{"formula": "α-Al2O3", "sg": "R-3c", "case": "Ca on Al's site next to N on O's site", "xc": "HSE06", "remark": "Ca_Al–N_O(+5) may not be converged; Ca_Al–N_O(+4) can rearrange into a lower defect; Ca_Al–N_O(+4) may not be converged; the host may rearrange around Ca_Al–N_O(+4)", "(4+/5+) charge transition level above the VBM [eV]": 0.07, "(4+/5+) charge transition level below the CBM [eV]": 8.03}